crystal & symmetry & system & functional & remark & result \\
\hline
HBr adsorbate on Si(111) with a complete Si–F termination layer & - & coverage 0.87 per nm², intact & HSE06-D3//r²SCAN+rVV10 & not checked against measurements; an idealized termination & adsorption energy, defined as E(adsorbate/surface) − E(surface) − E(free adsorbate) -0.14 eV \\
reaction Cu(P(CH3)3)(acac)* → Cu(CH3C(O)CHC(CH2)O)(P(CH3)3)* + H* on Cu(111) & - & acac: acetylacetonate & rev-vdW-DF2 & this method puts whole depositions too far uphill & ΔrE for separately adsorbed species 0.33 eV \\
zincblende Si0.5Ge0.5 & F-43m, No. 216 & Tc-for-Si substitution, an ordered alloy, in its lowest form at each charge & DFT-HSE06 & not checked against measurements & (0/−1) thermodynamic transition level above the valence band edge 0.43 eV; shift per unit pressure of the (0/-1) defect level measured from the valence band edge, ET − EV -4 meV/GPa; pressure dependence of the (0/-1) level depth below EC, d(EC − ET)/dP -13 meV/GPa \\
2H-WSe2 (P63/mmc) with F on 1% of the Se sites (3.2×10²⁰ cm⁻³) & - & bulk layered crystal, periodic array of neutral dopants, at the undoped r2SCAN+rVV10 lattice, site symmetry m, no spin-orbit coupling & TASK on r²SCAN+rVV10 geometries & not checked against measurements; another form is close in energy, and other methods may prefer it; other states lie between the host-like edges & calculated change in the gap between the host-like VBM and CBM on doping 0.003 eV \\
single Bi_ad on clean NiSi(010) (standard Pnma setting, b shorter than a and c) & - & - & transition-state theory on rev-vdW-DF2 with r²SCAN+rVV10's prefactor & the same calculation in r2SCAN+rVV10 missed its lab check on barriers; probably depends on the cell's size; the thin slab distorts; the surface is metastable, as it has a lower form & single-path hopping rate in the most favourable direction at 25 °C 42000 s⁻¹; single-path hopping rate in the most favourable direction at 100 °C 1.4e+06 s⁻¹; single-path hopping rate in the most favourable direction at 250 °C 7.1e+07 s⁻¹; single-path hopping rate in the most favourable direction at 400 °C 6.4e+08 s⁻¹ \\
HfN (hafnium(III) nitride) & Fm-3m, No. 225 & random substitution of nitrogen by fluorine, 12.0 per 100 lattice sites, or 24% of the N sites & DFT-PBEsol & the lattice partly rebuilt itself on relaxing; a cell changed shape, which a film might not allow & closest F···F contact 2.07 Å; shortest F–N distance 2.27 Å; shortest F–Hf distance 2.02 Å; closest N···N contact 2.91 Å; shortest N–Hf distance 2.05 Å; closest Hf···Hf contact 2.83 Å \\
α-cristobalite SiO2(101) with 4.9 single silanols per nm² & - & surface O atom (bonded to Si, and to W of the adsorbate; 0.3 Å below the adsorbate-free surface's top heavy atom) beside the adsorbed product of the step O-WCl4* + AlHMe2 → O-WHCl3* + AlMe2Cl (earlier: WCl5 binds at O-H and loses Cl as HCl), coverage 0.61 per nm² & r²SCAN on r²SCAN+rVV10 geometries & the product may have lower forms & ground-state Bader charge of O -1.30 e; Bader atomic charge q(O) in the core-hole final state, hole charge counted -0.80 e \\
wurtzite AlN & P63mc & Fe on Al's site, charge +1, spin 2, about C3v symmetry, nucleus: Al with 4 N at 1.87 to 1.90 Å, 3.14 Å from the atom with the most spin, mean of 6 alike & DFT-HSE06 & the sign means little, as η is near 1 & ²⁷Al CQ -2.60 MHz; quadrupolar asymmetry parameter ηQ 0.96 \\
NbSi2 (niobium disilicide) & P6_222, No. 180 & Be in solid solution, rich limits set by the pure elements or spontaneous vacancies, ignoring other compounds & RPBE on r²SCAN geometries & the same calculation in r2SCAN missed its lab check & equilibrium Ea for Si-vacancy-assisted diffusion from the ground-state site, Nb-rich 2.41 eV; equilibrium activation energy Q for diffusion via Si vacancies in the Si-rich limit, measured from its lowest-energy site 3.20 eV \\
ordered Hf0.5Zr0.5O2 & Pc, No. 7 & defect pair of a La-for-Zr substitution and an O vacancy, on the O site with 1 Hf + 2 Zr neighbours at a mean 2.11 Å, net spin 1 μB at charge +2 and 0 μB at charge +1 & DFT-r2SCAN & one charge would lose its carrier to a band; the host also self-traps holes; from an extrapolated curve; such barriers missed their lab check, and real ones can be far lower & Eb,p (classical, CC diagram, q = +1 before capture) 0.30 eV; Marcus-theory energy barrier to hole capture, initial charge +1 0.31 eV \\
Nb (columbium) & Im-3m, No. 229 & suspended (110)-oriented film, 1.17 nm in thickness,, 5 atomic layers, with 6.4 O atoms/nm² adsorbed in an ordered layer on the top face & PBEsol on rescaled r²SCAN geometries & not checked against measurements & oxygen adsorption energy ΔE_ads per adatom (referenced to ½ O2, negative if favorable, without zero-point correction) -4.52 eV \\
Al (aluminium) & Fm-3m, No. 225 & under a constant hydrostatic pressure of 8 GPa, in tension along [111], other stresses relaxed, stress and strain counted from the hydrostatic state & DFT-r2SCAN & past the first instability in r2SCAN & [1-10] lateral strain at a longitudinal tensile strain of 17.5% -2.8 % \\
Au (gold) & Fm-3m, No. 225 & Hf_Au at the 1/2⟨110⟩ edge dislocation, Burgers vector 1/2⟨110⟩, line along ⟨112⟩, glide plane (111), one defect per 10.0 Å of line & DFT-PBEsol & - & nearest-neighbor distance of Hf in the bulk 2.87 Å; Löwdin atomic charge on Hf (bulk) -0.18 e \\
amorphous In-Ga-Zn oxide (In:Ga:Zn = 1:4:1) & - & O atom (bonded to 2 In, 1 Ga and 1 Zn; 3.89 Å from the defect) at an O vacancy holding one H (charge -1; as H on metal; the missing O was bonded to 3 Ga and 1 Zn; nearest metals Ga at 1.5 Å, Ga at 1.8 Å, Zn at 2.2 Å, Ga at 2.4 Å and Zn at 3.4 Å) & DFT-r2SCAN & not checked against measurements; a learned potential made the glass; it may ionize in a larger cell; metals trap two of the electrons, and in HSE06 such forms are almost never as stable as charge +1; without the cell's charged background, about 0.2 eV higher per unit of positive charge; with the core hole its sign may differ & O 1s binding energy shift in the initial-state approximation, relative to the O mean in the pristine film -0.13 eV; O 1s BE shift (initial state only, same atom, defective minus pristine) 0.04 eV \\
rhombohedral YOF & R-3m & Cd on Y's site, with the pure elements as reservoirs & rev-vdW-DF2 with HSE06 band edges & not checked against measurements & defect formation energy at mid-gap 6.77 eV; stable charge state q at midgap EF -1 e \\
Mo(110), with half a layer of O in threefold hollows (2×1) & - & band of the Mo-O stretch of OH bonded to three Mo (one mode per cell) at the reacting site after the step H2O → OH* + H* (H2O dissociates at a bond to H), 1.1 nm² cell & r²SCAN+rVV10 & the product may have lower forms & mean bond length ⟨r⟩ of the stretching bonds 2.199 Å; interatomic force constant along the bond axis, from the Cartesian Hessian 5.7 eV/Å² \\
interstitial boron beneath the stepped Ru(10-15) surface & - & 1.0 B atoms/nm², most stable site up to 2.15 Å deep & rev-vdW-DF2 & - & lowest of the three B normal-mode frequencies in a rigid host 363 1/cm; second lowest of the three B normal-mode frequencies in a rigid host 430 1/cm; highest of the three vibrational frequencies of B (host atoms fixed) 681 1/cm \\
ZrC (zirconium(IV) carbide) & Fm-3m, No. 225 & Fe in solid solution, rich limits set by the pure elements or spontaneous vacancies, ignoring other compounds & optB86b-vdW on r²SCAN geometries & not checked against measurements & equilibrium interstitial diffusion activation energy Q in the Zr-rich limit, measured from its lowest-energy site 2.09 eV; equilibrium interstitial diffusion activation energy Q in the C-rich limit, measured from its lowest-energy site 3.22 eV \\
atomic H on the Mo/Si-terminated tetragonal MoSi2(110) surface & - & 1.9 H atoms/nm², most stable site & r²SCAN+rVV10 on rescaled rev-vdW-DF2 geometries & the same calculation in rev-vdW-DF2 missed its lab check on pure metals & adsorption energy of H relative to ½ H2(g) (negative = exothermic) -0.30 eV \\
Cl_Mo at the coincidence interface of tetragonal MoSi2(110) with α-quartz SiO2(0001) terminated by O & - & one solute atom per 1.59 nm², matched at 9:7 surface cells, rotated by 19°, SiO2 strained by 4.4% and 4% & DFT-r2SCAN & this method missed its lab check; an idealized interface, with no sites tried inside the SiO2; the partner has distorted; a lower, rearranged form isn't counted; the conductor would break within itself first; the fracture surfaces are metastable; the bare oxygen-rich face may have a lower form & Rice-Wang change in work of separation per solute atom, solute on the MoSi2 fracture surface (negative if embrittling) -1.18 eV; change in interfacial work of separation ΔW_sep per area, solute on the MoSi2 side after fracture -0.12 J/m² \\
gas-phase dissociative electron attachment e⁻ + Mg(SiMe3)Cl → Mg(SiMe3) + Cl⁻ & - & - & CCSD(T)//ωB97X-D3(BJ) & not checked against measurements & 0 K thermochemical limit for the reaction 1.39 eV \\
clean Co(0001) & - & surface Co atom (bonded to 9 Co, and to Cl of the adsorbate; level with the adsorbate-free surface's top heavy atom; one of 6 alike) beside reacted SOCl2 (split into S (on Co), O (on Co) and 2 × Cl (on Co)), coverage 1.19 per nm² & PBEsol ΔSCF on r²SCAN+rVV10 geometries & other products may be lower; about the mean of a spin-split line & Co 2p3/2 CLS relative to the substrate component -0.18 eV \\
BP (boron monophosphide) & F-43m, No. 216 & interstitial copper at the 30° Shockley partial with an boron core, Burgers vector 1/6⟨112⟩, line along ⟨110⟩, glide plane (111), core structure: glide set, with its core atoms paired along the line, one defect per 12.8 Å of line & DFT-r2SCAN & this method missed its lab check in Si; includes the potential of a charged line, which depends on the cell & binding energy to the dislocation (positive = attractive) at a Fermi level 0.15 eV above the VBM 1.90 eV; binding energy to the dislocation (positive = attractive) at a Fermi level 1.15 eV above the VBM 1.90 eV \\
4H-carborundum & - & interstitial Ir atom, 4H polytype, charge -1 & DFT-r2SCAN & such values missed their lab check; the frozen core may make Si's shifts 10 to 20% too large & ΔEB(Si 2p) relative to the perfect crystal (initial state, mean of 2 atoms 4.0 Å from the defect centre) -0.51 eV \\